Computed values

DFT (LDA) predicts that ordered InTe0.5Se0.5 (Cm) has a directional harmonic mean hole mass ⟨1/mh*⟩⁻¹ of 0.185 m₀.